Task: estimate the LAK result for Cd at the Bi position (next to 8 Bi and 4 Sr) in ordered Sr0.5Ca0.5Bi3 (P4/mmm) (on 1 of 24 sublattice sites) (remark: doubtful).
Answer: density of states N(E) averaged over approximately E_F ± 0.4 eV 0.490 states/eV per atom

Task: estimate the HSE06 hybrid DFT result for Na at the Si position in Y5Si3 (yttrium silicide) (P63/mcm) (on 1 of 12 sublattice sites).
Answer: density of states N(E) averaged over approximately E_F ± 0.4 eV 0.528 states/eV per atom